Q: What does r2SCAN on r2SCAN+rVV10 geometries give for a surface Ti atom (bonded to 7 Si, and to N of the adsorbate; 0.2 Å above the adsorbate-free surface's top heavy atom; one of 2 alike) beside reacted Sn(NMe2)4 (split into C2H6NSn (on Si and Ti), 2 × C2H6N (on Ti) and C2H6N (on Si)) on clean C54-TiSi2(001) (surface coverage 0.64 nm⁻²) (remark: the thin slab distorts; the surface is metastable, as it has a lower form; other products may be lower)?
A: The ground-state Bader charge of Ti is 1.42 e, the final-state Bader charge of Ti, including the core-hole charge is 1.01 e and the spread of initial-state Ti 2p3/2 binding-energy shifts over like sites (maximum minus minimum) is 0.07 eV.

Q: What does scalar-relativistic PBE0 give for a free pair of neutral zirconium and cadmium atoms (lowest state identified, atoms colliding head-on, vs. initial relative kinetic energy) (remark: not checked against measurements)?
A: The turning-point distance for a collision energy of 1000 eV is 0.691 Å and the turning-point distance for a collision energy of 3000 eV is 0.4874 Å.